- CuNb2 (I4/mcm), (1 0 1) face, 13.3 Å slab: r2SCAN surface energy σ 2.5 J/m^2
- magnesium hafnate (R-3), (10-11) face, 13.1 Å slab: HSE06 surface energy σ 1.5 J/m^2
- phenacite-type germanium nitride, (10-10) face, 13.9 Å slab: HSE06 surface energy σ 1.9 J/m^2
- Pd2Au2Al (I4/mmm), (110) surface, 8.2 Å film: HISS (remark: doubtful: it includes the strain energy of another functional's geometry) surface energy σ 1.2 J/m^2
- LaIrAs2 (R-3m), (11-20) surface, 4.1 Å film: PET-OMat-S (machine-learned potential) surface energy σ 0.9 J/m^2
- C6NbZr5 (C2/m), (0 1 0) face, 9.8 Å slab: PET-OMat-S (machine-learned potential) surface energy σ 2.9 J/m^2
- In4TaTi5 (P4/mmm), (1 0 1) face, 11.7 Å slab: r2SCAN+D3(BJ)-ATM (remark: doubtful: it includes the strain energy of another functional's geometry) surface energy σ 1.9 J/m^2
- SnTiV (I4/mmm), (0 0 1) face, 7.1 Å slab: PBEsol surface energy σ 1.0 J/m^2
- Cd2MgSSe2 (Immm), (0 1 0) face, 11.0 Å slab: PBEsol surface energy σ 0.3 J/m^2
- NiSSe (P2_13), (0 0 1) face, 8.5 Å slab: r2SCAN surface energy σ 0.3 J/m^2
- Mg3Y2 (P4/mmm), (1 1 0) face, 5.3 Å slab: MEAM (force field) surface energy σ 1.1 J/m^2
- AsB2InP2 (P3m1), (11-20) face, 5.2 Å slab: PBEsol surface energy σ 0.7 J/m^2